Simulation summary

Crystal; Space group; System; Theory; Remark; Result; experiment
moganite (SiO2); C2/c; +1% uniaxial strain along [001]; GGA-PBEsol; doubtful; hole effective mass mh* harmonically averaged over directions 2.899 mₑ; -
CuGaSi; P4₂/mmc, tetragonal; -; revPBE; -; theoretical Eg 0.0 eV; -
CdI2-type SnSe₂; -; +2% uniaxial strain along [1-100]; PBE+D3; -; theoretical Eg 0.4 eV; SnSe2 (P-3m1): band gap 1.0 eV (n-type)
Ca₂H₃PO₆; P6̄2m, hexagonal; +3.6% uniaxial strain along [0001]; GGA-PBEsol; -; "strain energy 3.629 meV per atom; uniaxial normal stress (compression negative) 3.457 GPa"; -
CuP₂; P2₁/c, monoclinic; +0.5% biaxial strain in the (010) plane; GGA-PBE; doubtful; strain along the (010) plane normal -0.444 %; -
Co₃Fe; Pm3̄m, cubic; -; GGA-PBE; -; "average DOS within approximately ±0.2 eV of the Fermi level 1.102 states/eV per atom; ⟨vF⟩ 3.163 10⁵ m/s; spin polarisation near the Fermi level -49.01 %; maximum local spin moment 2.498 μ_B"; -
ordered GaP₀.₅Sb₀.₅; P4̄m2, tetragonal; +1% biaxial strain in the (001) plane; GGA-PBEsol; without LO-TO splitting; highest phonon wavenumber at q = 0 (without LO–TO splitting) 317 cm^-1; -
Cs2CuBiF6; Fm-3m; -; GGA-PBEsol; -; hole effective mass mh* harmonically averaged over directions 1.189 mₑ; -
K₂AgF₄; I4/mmm, tetragonal; +0.75% biaxial strain in the (110) plane; r²SCAN; -; "average DOS within approximately ±0.2 eV of the Fermi level 0.350 states/eV per atom; strain energy 0.150 meV per atom; ⟨σ∥⟩ (tension positive) 0.373 GPa"; -
Cr₂VAs₂I₂; C2/m, monoclinic; -; MACE-MPA-0 (machine-learned potential); -; "Hill shear modulus 16.85 GPa; isotropic Young's modulus in the Voigt–Reuss–Hill (VRH) scheme 41.96 GPa"; -
GaAlO3; Cm; -0.75% biaxial strain in the (100) plane; GGA-PBEsol; -; cell volume per atom 10 Å³ per atom; -
IrNiSi; F4̄3m, cubic; -; SevenNet-l3i5 (machine-learned potential); doubtful: the cell is unstable against strain in DFT; "elastic stiffness c11 249.5 GPa; elastic stiffness c12 252.2 GPa; elastic stiffness c44 -6.01 GPa"; -